First-principles data

Task: estimate the OFR2 result for VSn2S3Se3 [R3].
Answer: density of states within about 0.2 eV of the Fermi energy 0.289 states/eV per atom

Q: What does HSE06 give for hexagonal ZrO [P-62m] (+1.6% uniaxial strain along [1-100], other dimensions held)?
A: The density of states within about 0.2 eV of the Fermi energy is 0.020 states/eV per atom, the strain energy per atom is 3.780 meV/atom and the uniaxial stress σ (positive in tension) is 5.893 GPa.

Q: What does vdW-DF3-opt2 give for orthorhombic Ga3AlAsBi3 [Pmm2]?
A: The density of states within about 0.2 eV of the Fermi energy is 0.066 states/eV per atom.

Q: What does WC give for orthorhombic Hf-Zr-Ga compound Hf2ZrGa3 [Cmmm] (+2.25% (001) biaxial strain)?
A: The density of states within about 0.2 eV of the Fermi energy is 0.710 states/eV per atom, the strain energy per atom is 10.67 meV/atom and the direction-averaged in-plane stress σip (positive for tension) is 4.050 GPa.

Task: estimate the AM05 result for cubic rubidium zinc fluoride Rb2ZnF6 [Fm-3m] (constrained to the Rb2HgF6 lattice) (remark: doubtful: a missing or small moment may come from starting with too little spin, or none).
Answer: density of states within about 0.2 eV of the Fermi energy 1.672 states/eV per atom

Task: estimate the PBEsol+SOC result for Ti2Nb3CN4 [P-6m2].
Answer: density of states within about 0.2 eV of the Fermi energy 0.540 states/eV per atom

Task: estimate the PBEsol result for cubic Y-Ga-Al compound Y2GaAl [Fm-3m].
Answer: density of states within about 0.2 eV of the Fermi energy 0.398 states/eV per atom, mean magnitude of the group velocity on the Fermi surface 4.631 10⁵ m/s, G_Hill 35.88 GPa, E_Hill 91.83 GPa, elastic tensor component C11 89.53 GPa and elastic tensor component C12 59.47 GPa

Q: What does r2SCAN give for HfTiSi4 [C2/m]?
A: The density of states within about 0.2 eV of the Fermi energy is 0.461 states/eV per atom, the Drude plasma energy ħω_p averaged over directions is 6.100 eV and the directionally averaged resistivity–mean free path product is 9.829 10⁻¹⁶ Ω m².

Q: What does r2SCAN give for Pt2AuCu [P4mm] (remark: doubtful: the average over energy may be far from the value at the Fermi level itself, and can even change the other way)?
A: The density of states within about 0.2 eV of the Fermi energy is 0.795 states/eV per atom and the mean magnitude of the group velocity on the Fermi surface is 4.436 10⁵ m/s.

Q: What does PBEsol give for cubic Pd-Sn-Bi compound Pd4SnBi [F-43m] (constrained to the Ag4SnBi lattice)?
A: The density of states within about 0.2 eV of the Fermi energy is 1.160 states/eV per atom.

Task: estimate the LDA result for tetragonal calcium manganese rhodium phosphide CaMnRhP2 [I-4m2] (under uniaxial strain of +1% in the [100] direction).
Answer: density of states within about 0.2 eV of the Fermi energy 0.428 states/eV per atom, strain energy per atom 1.113 meV/atom and uniaxial stress σ (positive in tension) 2.470 GPa

Task: estimate the PBEsol result for tetragonal Sc-Rh-Au compound ScRhAu2 [P4/mmm].
Answer: density of states within about 0.2 eV of the Fermi energy 0.167 states/eV per atom, Drude plasma energy ħω_p averaged over directions 2.783 eV, basal-plane Drude plasma energy ħω_p 2.912 eV, c-axis Drude plasma frequency 2.506 eV, directionally averaged resistivity–mean free path product 36.75 10⁻¹⁶ Ω m² and ab-plane ρ × λ 31.39 10⁻¹⁶ Ω m²